DFT results

| Formula | Method | Remark | Standard deviation over sites of the energy as a hydroxyl beside two trapped electrons less that as a hydride (charge -1) [eV] |
|---|---|---|---|
| interstitial hydrogen in amorphous indium tin zinc oxide (In:Sn:Zn = 3:1:2) | HISS | a learned potential made the glass; not checked against measurements; some of its traps are shallow in r2SCAN, and may ionise in a larger cell | 0.46 |